| Formula | Space group | Theory | Result |
|---|---|---|---|
| RuCoBiO$_{6}$ | P312, no. 149 | r²SCAN+U | plasma frequency 1.62 eV; RMS Fermi velocity 2.28 ×10⁵ m/s; ρλ 56.8 ×10⁻¹⁶ Ω m²; ω$_{p}$,min 1.61 eV; ω$_{p}$,max 1.66 eV; ρ$_{0λ}$ along the best axis 56.8 ×10⁻¹⁶ Ω m² |
| In$_{11}$S$_{16}$ | P-4m2, no. 115 | r²SCAN | plasma frequency 1.87 eV; RMS Fermi velocity 4.77 ×10⁵ m/s; ρλ 71.3 ×10⁻¹⁶ Ω m²; ω$_{p}$,min 1.54 eV; ω$_{p}$,max 2.02 eV; ρ$_{0λ}$ along the best axis 63.7 ×10⁻¹⁶ Ω m² |
| K3Mn2I8 | R-3m | r²SCAN+U+rVV10 | plasma frequency 1.16 eV; RMS Fermi velocity 1.88 ×10⁵ m/s; ρλ 77.7 ×10⁻¹⁶ Ω m²; ω$_{p}$,min 0.18 eV; ω$_{p}$,max 1.42 eV; ρ$_{0λ}$ along the best axis 52.5 ×10⁻¹⁶ Ω m² |
| Bi12O16(AsO4) | I23 | r²SCAN | plasma frequency 1.43 eV; RMS Fermi velocity 2.64 ×10⁵ m/s; ρλ 67.2 ×10⁻¹⁶ Ω m² |